DFT results

amorphous GaZnO_x (Ga/Zn = 5/1), Ga atom (neighbours O at 1.80, 1.81 and 1.82 Å; H at 1.66 Å; nearest metal Ga at 3.06 Å; 1.66 Å from the defect) at an O vacancy holding one H (charge +1; as H on metal; the missing O was bonded to 3 Ga and 1 Zn; nearest metals Ga at 1.7 Å, Ga at 2.1 Å, Ga at 2.3 Å, Zn at 2.8 Å and Ga at 3.5 Å); HSE06 on r2SCAN geometries (remark: such values missed their lab check; a learned potential made the glass); quadrupole coupling C_Q of ⁷¹Ga: 15.7 MHz; field-gradient asymmetry η: 0.56
amorphous 3:1:1 indium-gallium-zinc oxide, Ga atom (with a share of the trapped electrons; neighbours O at 1.90, 1.91, 2.09 and 2.21 Å; nearest metal In at 2.65 Å; 1.59 Å from the defect) at an O vacancy (charge 0; the missing O was bonded to 1 In and 2 Ga; nearest metals In at 1.5 Å, Ga at 1.6 Å, Ga at 2.4 Å, Zn at 2.7 Å and In at 3.4 Å); LAK on r2SCAN geometries (remark: such values missed their lab check; a learned potential made the glass); quadrupole coupling C_Q of ⁷¹Ga: 20.7 MHz; field-gradient asymmetry η: 0.12
amorphous GaZnO_x (Ga/Zn = 1/1), Ga atom (bonded to 4 O; 3.55 Å from the defect) (the higher in coupling of 2 such) at interstitial H (charge +1; as a hydroxyl; nearest metals Zn at 2.4 Å, Ga at 2.4 Å, Zn at 2.4 Å, Ga at 2.6 Å and Zn at 3.0 Å); HSE06 on r2SCAN geometries (remark: such values missed their lab check; a learned potential made the glass); quadrupole coupling C_Q of ⁷¹Ga: 25.4 MHz
amorphous In-Ga oxide (In:Ga = 1:2), Ga atom (bonded to 4 O; 3.67 Å from the defect) at an O vacancy (charge +2; the missing O was bonded to 2 In and 1 Ga; nearest metals In at 2.2 Å, In at 2.3 Å, Ga at 2.8 Å, Ga at 3.3 Å and Ga at 3.5 Å); HSE06 on r2SCAN geometries (remark: such values missed their lab check; a learned potential made the glass; includes a lasting rearrangement of the glass); quadrupole coupling C_Q of ⁷¹Ga: 30.2 MHz
amorphous 1:4:1 indium-gallium-zinc oxide, Ga atom (bonded to 4 O; 3.98 Å from the defect) at an O vacancy holding one H (charge +1; as H on metal; the missing O was bonded to 1 In, 1 Ga and 1 Zn; nearest metals Ga at 1.9 Å, In at 2.1 Å, Zn at 2.2 Å, Ga at 3.5 Å and Zn at 3.6 Å); HSE06 on r2SCAN geometries (remark: such values missed their lab check; a learned potential made the glass); quadrupole coupling C_Q of ⁷¹Ga: -13.0 MHz
amorphous GaZnO_x (Ga/Zn = 2/1), Ga atom (bonded to 5 O at 1.82 to 2.22 Å), sample 3, generated by quenching, no defect introduced; HSE06 on r2SCAN geometries (remark: such values missed their lab check; a learned potential made the glass); quadrupole coupling C_Q of ⁷¹Ga: -19.6 MHz
amorphous InGaO_x (In/Ga = 1/5), Ga atom (bonded to 4 O; 3.75 Å from the defect) at interstitial H (charge -1; as a hydroxyl; nearest metals Ga at 2.4 Å, Ga at 2.5 Å, In at 2.6 Å, Ga at 3.0 Å and Ga at 3.1 Å); HSE06 on r2SCAN geometries (remark: such values missed their lab check; a learned potential made the glass; metals trap two of the electrons, and in HSE06 such forms are almost never as stable as charge +1); quadrupole coupling C_Q of ⁷¹Ga: -15.2 MHz
amorphous form of Ga2O3, Ga atom (with a share of the trapped electrons; neighbours O at 1.81, 1.92 and 1.95 Å; nearest metal Ga at 2.45 Å; 4.79 Å from the defect) at interstitial H (charge -1; as a hydroxyl; nearest metals Ga at 2.4 Å, Ga at 2.5 Å, Ga at 2.7 Å, Ga at 2.9 Å and Ga at 3.2 Å); DFT (r2SCAN) (remark: such values missed their lab check; a learned potential made the glass; metals trap two of the electrons; includes a lasting rearrangement of the glass); quadrupole coupling C_Q of ⁷¹Ga: 23.8 MHz; field-gradient asymmetry η: 0.68
amorphous InGaO_x (In/Ga = 2/1), Ga atom (bonded to 4 O at 1.84 to 1.91 Å), sample 6, generated by quenching, no defect introduced; DFT (r2SCAN) (remark: such values missed their lab check; a learned potential made the glass); quadrupole coupling C_Q of ⁷¹Ga: 22.6 MHz; field-gradient asymmetry η: 0.33
amorphous 1:3:6 indium-gallium-zinc oxide, Ga atom (bonded to 4 O; 2.17 Å from the defect) at an O vacancy (charge +2; the missing O was bonded to 1 Ga and 3 Zn; nearest metals Zn at 2.0 Å, Zn at 2.0 Å, Ga at 2.2 Å, Zn at 2.8 Å and Ga at 3.0 Å); LAK on r2SCAN geometries (remark: such values missed their lab check; a learned potential made the glass; includes a lasting rearrangement of the glass); quadrupole coupling C_Q of ⁷¹Ga: -28.6 MHz
amorphous 2:3:1 indium-gallium-zinc oxide, Ga atom (bonded to 4 O; 1.89 Å from the defect) at an O vacancy (charge +2; the missing O was bonded to 1 In, 1 Ga and 1 Zn; nearest metals Zn at 1.7 Å, Ga at 1.9 Å, In at 2.3 Å, Ga at 3.5 Å and Ga at 3.8 Å); DFT (r2SCAN) (remark: such values missed their lab check; a learned potential made the glass; the sign means little, as η is near 1); quadrupole coupling C_Q of ⁷¹Ga: 13.6 MHz; field-gradient asymmetry η: 0.91
low-density amorphous InGaZnO4 (5.24 g/cm³), Ga atom (bonded to 4 O; 3.40 Å from the defect) at an O vacancy with one H 2.5 Å away (charge -1; as H on metal; the missing O was bonded to 2 In and 2 Zn; the metals nearest to the vacant site are In at 1.7 Å, Zn at 1.8 Å, In at 2.1 Å, Zn at 2.3 Å and Ga at 3.4 Å); HSE06 on r2SCAN geometries (remark: such values missed their lab check; a learned potential made the glass; it may ionize in a larger cell; metals trap two of the electrons, and in HSE06 such forms are almost never as stable as charge +1); quadrupole coupling C_Q of ⁷¹Ga: 24.8 MHz
amorphous In-Ga-Zn oxide (In:Ga:Zn = 2:1:1), Ga atom (bonded to 4 O; 2.25 Å from the defect) at interstitial H (charge -1; as a hydroxyl; nearest metals Ga at 2.2 Å, Zn at 2.3 Å, In at 2.4 Å, In at 3.0 Å and In at 3.0 Å); HSE06 on r2SCAN geometries (remark: such values missed their lab check; a learned potential made the glass; it may ionize in a larger cell; metals trap two of the electrons, and in HSE06 such forms are almost never as stable as charge +1); quadrupole coupling C_Q of ⁷¹Ga: 28.0 MHz
amorphous In-Ga oxide (In:Ga = 3:1), Ga atom (bonded to 4 O; 2.89 Å from the defect) at an O vacancy (charge 0; the missing O was bonded to 4 In; nearest metals In at 1.7 Å, In at 2.3 Å, In at 2.6 Å, In at 2.7 Å and Ga at 2.9 Å); DFT (r2SCAN) (remark: such values missed their lab check; a learned potential made the glass; it may ionize in a larger cell); quadrupole coupling C_Q of ⁷¹Ga: 21.7 MHz; field-gradient asymmetry η: 0.26
amorphous 3:2:1 indium-gallium-zinc oxide, Ga atom (bonded to 4 O; to 5 O without the defect; 3.74 Å from the defect) at an O vacancy (charge +2; the missing O was bonded to 3 In and 1 Ga; nearest metals In at 2.3 Å, In at 2.4 Å, Ga at 2.4 Å, In at 2.5 Å and Ga at 3.7 Å); HSE06 on r2SCAN geometries (remark: such values missed their lab check; a learned potential made the glass); quadrupole coupling C_Q of ⁷¹Ga: -30.3 MHz
amorphous 1:2:1 indium-gallium-zinc oxide, Ga atom (with a share of the trapped electrons; neighbours O at 1.91, 1.92 and 1.95 Å; nearest metal In at 2.67 Å; 1.71 Å from the defect) at an O vacancy with one H 3.5 Å away (charge -1; as H on metal; the missing O was bonded to 1 In and 2 Ga; the metals nearest to the vacant site are In at 1.5 Å, Ga at 1.7 Å, In at 2.6 Å, Ga at 2.9 Å and Ga at 3.2 Å); DFT (r2SCAN) (remark: such values missed their lab check; a learned potential made the glass; metals trap two of the electrons, and in HSE06 such forms are almost never as stable as charge +1; the sign means little, as η is near 1); quadrupole coupling C_Q of ⁷¹Ga: 26.1 MHz; field-gradient asymmetry η: 0.82
amorphous GaZnO_x (Ga/Zn = 1/5), Ga atom (bonded to 4 O; 3.84 Å from the defect) at an O vacancy holding two H (charge 0; as two H on metals; the missing O was bonded to 1 Ga and 3 Zn; nearest metals Ga at 1.8 Å, Zn at 2.0 Å, Zn at 2.7 Å, Zn at 2.8 Å and Zn at 3.1 Å); DFT (r2SCAN) (remark: such values missed their lab check; a learned potential made the glass); quadrupole coupling C_Q of ⁷¹Ga: 16.7 MHz; field-gradient asymmetry η: 0.20
amorphous 1:3:2 indium-gallium-zinc oxide, Ga atom (bonded to 4 O at 1.83 to 1.94 Å), sample 6, generated by quenching, no defect introduced; DFT (r2SCAN) (remark: such values missed their lab check; a learned potential made the glass); quadrupole coupling C_Q of ⁷¹Ga: 21.6 MHz; field-gradient asymmetry η: 0.05
amorphous 2:1:2 indium-gallium-zinc oxide, Ga atom (bonded to 4 O at 1.83 to 1.90 Å), sample 6, generated by quenching, no defect introduced; DFT (r2SCAN) (remark: such values missed their lab check; a learned potential made the glass); quadrupole coupling C_Q of ⁷¹Ga: 17.8 MHz; field-gradient asymmetry η: 0.64
amorphous In-Ga-Zn oxide (In:Ga:Zn = 1:1:2), Ga atom (with a share of the trapped electrons; neighbours O at 1.85, 2.00 and 2.00 Å; nearest metal In at 2.67 Å; 3.93 Å from the defect) at interstitial H (charge -1; as a hydroxyl; nearest metals Zn at 2.5 Å, Zn at 2.6 Å, Zn at 2.6 Å, Zn at 2.6 Å and In at 2.7 Å); LAK on r2SCAN geometries (remark: such values missed their lab check; a learned potential made the glass; it may ionize in a larger cell; metals trap two of the electrons, and in HSE06 such forms are almost never as stable as charge +1; includes a lasting rearrangement of the glass); quadrupole coupling C_Q of ⁷¹Ga: -31.9 MHz; field-gradient asymmetry η: 0.79